DFT results

4H-SiC(0001):H (one Si–H bond per topmost Si), reaction Si-H* + Hf(OtBu)4 → Si-OtBu* + HfH(OtBu)3 (Hf(OtBu)4 = tetrakis(tert-butoxo)hafnium), lateral cell area: 1.56 nm² by r²SCAN+rVV10 (remark: on the hexagonally stacked one of this polytype's two terraces) => Si–O separation at the saddle point for the bond that forms 2.15 Å, Hf–H separation at the saddle point for the bond that forms 2.05 Å, Si–H separation at the saddle point for the bond that breaks 1.62 Å, lower bound on the saddle-point imaginary frequency 98 cm-1
amorphous Ta2O5 surface bearing 4.7 OH groups per nm², H2 adsorbed on a full inhibitor layer of ethanol (bound by EtOH + OH* → C2H5O* + H2O; 4.7 per nm²), lateral cell area: 1.27 nm² by r²SCAN+rVV10 (remark: one patch of a glass that a learned potential made; the slab has a lower form) => shortest H–H distance between the molecule and the surface 2.27 Å, Bader net charge of the adsorbate 0.00 e